Formula & Symmetry & System & Method & Remark & Result \\
\hline
an isolated pair of neutral Sc and Cu atoms & - & lowest electronic state found, relative to the separate atoms & scalar-relativistic PBE0 & not checked against measurements & interaction energy at a separation of 1.8 Å 1.122 eV; interaction energy at a separation of 2 Å -0.375 eV; interaction energy at a separation of 2.2 Å -1.155 eV \\
0.25 ML O(hcp)/Ru(0001)-(2×2) & - & surface Ru atom (bonded to 9 Ru, and to Cl of the adsorbate; 1.2 Å below the adsorbate-free surface's top heavy atom; one of 4 alike) beside reacted Si2Cl6 (split into Cl4Si2 (on O and Ru) and 2 × Cl (on Ru)), adsorption density 0.99 nm⁻² & r²SCAN+rVV10 & other products may be lower & shortest Ru-Ru bond distance 2.58 Å; Ru-Ru bond length (max) 2.72 Å; Ru–Cl bond length to the adsorbate 2.53 Å \\
Cu (copper) & No. 225 & interstitial B paired with W substituting for Cu, 108-site supercell, pair separation 4.12 Å, 1 common host neighbor, B coordinated by 6 Cu & r²SCAN & - & minimum B-Cu distance 1.91 Å \\
C atom at an interstitial site inside a suspended 2H-MoS$_{2}$ monolayer & - & - & rev-vdW-DF2 & the same atoms are lower as another defect; such values missed their lab check & ε(+2/+1) − E$_{v}$ 0.36 eV; E$_{c}$ − ε(+2/+1) 1.37 eV; vacuum-referenced (+2/+1) charge transition level -5.80 eV; ε(+1/0) − E$_{v}$ -0.14 eV; E$_{c}$ − ε(+1/0) 1.87 eV; vacuum-referenced (+1/0) charge transition level -6.30 eV \\
Ge & Fd-3m & in shear on (110) along [001], other stresses relaxed & GGA-PBEsol & the same calculation in r2SCAN missed its lab check & ideal shear strength (ISS) taken as the first peak in true stress 10.4 GPa \\
transition state 3 for aqueous-phase rupture of the Si–N bond by H$_{2}$PO$_{4}$⁻ in a Si(NH$_{2}$)$_{3}$-N(SiH$_{3}$)$_{2}$ cluster representing silicon nitride & - & 3 further explicit waters, etchant at 1 mol/L, associative path; at this point: Si-N breaks & ωB97M-V/SMD//B3LYP-D4 & - & Si-N Wiberg bond order (bond to the leaving group) 0.18; IAO charge on the central Si atom 1.76 e; partial charge on the leaving nitrogen from intrinsic atomic orbital analysis -1.16 e \\
InP (F-43m) with 6.25% of the P atoms replaced by Se (1.2×10²¹ cm⁻³) & - & neutral dopants in a periodic supercell, lattice constants fixed at the undoped r2SCAN+rVV10 values, without SOC & TASK on r²SCAN geometries & not checked against measurements & no. of mobile electrons per dopant atom 1 \\
one Mg atom on a free-standing pristine HfS$_{2}$ monolayer with the octahedral 1T structure & - & adatom at its binding site & r²SCAN+rVV10 & the spin state depends on the k-mesh & Hirshfeld magnetic moment of Mg 0.02 μB; M$_{tot}$ 2 μB \\
gas-phase ligand-exchange reaction NbCl$_{5}$ + Al(C$_{2}$H$_{5}$)$_{3}$ → Nb(C$_{2}$H$_{5}$)Cl$_{4}$ + Al(C$_{2}$H$_{5}$)$_{2}$Cl & - & - & ωB97X-D3(BJ) & - & length of the first reactant's niobium–chlorine bond undergoing reaction 2.30 Å; Mayer bond order (MBO) of the reactive Nb–Cl bond in the first reactant 1.13; q$_{Hirshfeld}$(Nb) in the first reactant 0.74 e; length of the reacting Al–C bond in the second reactant 1.96 Å; Mayer bond order of the second reactant's reacting aluminum–carbon bond 1.03; Hirshfeld charge at the Al center of the second reactant 0.57 e \\
junction of two fcc Ir(111) electrodes with 3.5 S atoms per nm² between them & - & bottom to top, close-packed rows parallel, leads twinned & RPBE & the same calculation in r2SCAN missed its lab check; an idealized interface; the parted faces rebuild & W$_{sep}$ at the weakest cut 2.56 J/m^2 \\
gas-phase dissociation ZnMe(OSiMe3) → Zn(OSiMe3) + CH3 & - & - & B2GP-PLYP-D3(BJ)//ωB97X-D3(BJ) & not checked against measurements & BDE(0 K) 3.20 eV \\
amorphous InGaZnO4 & - & O atom (bonded to 1 Ga and 2 Zn; 2.84 Å from the defect) at an O vacancy (charge 0; the missing O was bonded to 2 In, 1 Ga and 1 Zn; nearest metals In at 1.8 Å, Zn at 1.9 Å, Ga at 2.2 Å, In at 2.7 Å and Zn at 3.2 Å) & r²SCAN & such values missed their lab check; a learned potential made the glass & ¹⁷O QCC (C_Q) 5.62 MHz; electric-field-gradient (EFG) asymmetry η 0.23 \\
4H-SiC & P63mc & Hg on Si's site, on the hexagonal site of Si, net spin 1 μB at charge -1 and 0 μB at charge -2 & DD-r²SCAN & such values missed their lab check & vertical photoluminescence energy for electron capture at charge -1 1.46 eV; vertical defect-to-conduction-band transition energy, initial charge -2 2.07 eV; vertical emission energy for recombination of a valence band hole with the defect in charge state -2 1.43 eV; vertical photoionisation energy for hole release from charge state -1 2.04 eV \\
gaseous Cr(CO)4 & - & name: tetracarbonylchromium & PBE0-D3(BJ)//ωB97X-D3(BJ) & - & vertical ionization potential 8.03 eV \\
oxygen at the Σ11 (332)[1$\bar{1}$0] symmetric tilt boundary of body-centered cubic Mo & - & ground-state interstitial site, Γ = 1/0.93 atoms/nm² & r²SCAN & this method missed its lab check & energy of the segregated solute minus that of the solute on an interstitial site in bulk Mo -2.60 eV \\
gas-phase reaction Ir(EtCp)(chd) + NH3 → Ir(NH2)(chd) + EtCpH & - & chd: 1,3-cyclohexadiene & PBE0-D3(BJ) & not checked against measurements & 298 K reaction enthalpy 193.3 kJ/mol; reaction entropy at 298 K and 1 bar 49 J/(mol K) \\
dissociative electron capture by BCl$_{2}$(NCO) in the gas phase giving BCl$_{2}$ + NCO⁻ & - & - & PBE0-D3(BJ)//ωB97X-D3(BJ) & not checked against measurements & thermodynamic threshold (T = 0 K) 2.21 eV \\
reaction Ti(N(CH3)2)4* → Ti(CH3NCH2)(N(CH3)2)3* + H* on Al-terminated Al3Ti(110) & - & - & harmonic transition-state theory on rev-vdW-DF2 & this method missed its lab check on barriers; the barrier may be too low, as DFT didn't follow the whole path & log10 k$_{f}$(200 °C) in s⁻¹ 2.0; log10 k$_{f}$(300 °C) in s⁻¹ 4.1; log10 k$_{f}$(400 °C) in s⁻¹ 5.5; log10 of the reverse reaction rate per site in s⁻¹ at unit coverages and 300 °C 4.0; log10 of the reaction probability per gas-surface collision at 300 °C -6.4 \\
corundum-type gallium(III) oxide & - & $\mathrm{Si_{Ga}}$, defects of charge +1, no scattering by free electrons or holes, mean over crystal directions & r²SCAN + T-matrix and Boltzmann transport & this method missed its lab check on dopants that give free carriers; the defect's scattering is probably a little low & lattice contribution to the thermal conductivity at room temperature with 1 × 10¹⁷ defects per cm³ 16.3 W/mK; phononic thermal conductivity at room temperature with 1 × 10¹⁸ defects per cubic centimeter 16.3 W/mK; lattice heat conductivity for 1 × 10¹⁹ defects per cubic centimeter at room temperature 16.2 W/mK; κ$_{L}$ at room temperature with 1 × 10²⁰ defects/cm³ 15.4 W/mK; κ$_{L}$ at room temperature with 1 × 10²¹ defects/cm³ 11.4 W/mK \\
antiparallel bilayer of CdI2-type ZnCl2 on H-MoTe2 in AbA CbA stacking & - & stacking sequence read from the bottom up, capital letters denote anions, lattice-matched by strain & optB86b-vdW & not checked against measurements; sensitive to the choice of valence shells & total energy minus that of the AbA BaC stacking sequence 6.59 meV per unit cell; d$_{int}$ (distance between the layers' facing atomic planes) 3.410 Å \\
amorphous In-Ga-Zn-O (In:Ga:Zn = 2:2:1) & - & Ga atom (bonded to 4 O at 1.85 to 1.90 Å) (the higher in coupling of 2 such), non-defective cell, melt-quench realization 7 & HSE06 on r²SCAN geometries & such values missed their lab check; a learned potential made the glass & ⁷¹Ga quadrupole coupling C_Q (eQV_zz/h) 14.1 MHz \\
gas-phase dissociative ionization e⁻ + AlMeCl2 → AlCl2⁺ + CH3 + 2 e⁻ & - & - & PBE0-D3(BJ)//ωB97X-D3(BJ) & not checked against measurements & thermodynamic threshold (T = 0 K) 11.37 eV \\
gaseous SiMe2F(NHSiMe3) & - & name: fluorodimethyl(trimethylsilylamino)silane & ωB97M-V//ωB97X-D3(BJ) & not checked against measurements & vertical ionization potential 9.35 eV; adiabatic ionization potential 8.59 eV \\
vacancy of Cl in free-standing monolayer ZrNCl (β) & - & - & HSE & such sites, shapes and spins missed their lab check & spin magnetic moment per supercell, charge state +1 0.0 μB \\